[SevenNet-l3i5 (machine-learned potential)] ZnSr2F6 in I4/mmm, tetragonal (remark: without LO-TO splitting): ω_max(Γ) = 454 cm-1
[PET-MAD-S 1.6 (machine-learned potential)] BaKP in F-43m, cubic (remark: without LO-TO splitting): ω_max(Γ) = 182 cm-1
[DFT-PBEsol] Ba5Sb2OTe in P4/mmm, tetragonal (remark: without LO-TO splitting): ω_max(Γ) = 227 cm-1
[MACE-MPA-0 (machine-learned potential)] WVTi3N5 in R3m, rhombohedral (remark: without LO-TO splitting): ω_max(Γ) = 545 cm-1